[r²SCAN] Li2 O8 Ti3 Zn1 in P2₁3, cubic: lattice constant a = 8.347 Å, density = 4.008 g/cm³, mean distance to the nearest neighbour = 1.918 Å, shortest distance from Ti to its first shell of neighbours = 1.858 Å, longest distance from Ti to its first shell of neighbours = 2.071 Å; vs experiment: Li2 O8 Ti3 Zn1 (ordered spinel, P4332): density = 3.97 g/cm³ (X-ray density)